With HSE06, we obtain for lead replacing indium (Pb_In) in Ti4InN (P21/m, monoclinic) (1 of 4 replaced) a substitution energy of 0.55 eV.

Calculations on a neutral vacant iron site (Va_Fe) in Ba3LaFe2O9 (P-3m1, trigonal) (vs. pure elements, 30 atoms/cell) with r2SCAN (remark: doubtful) yield a formation energy E_f of 8.20 eV.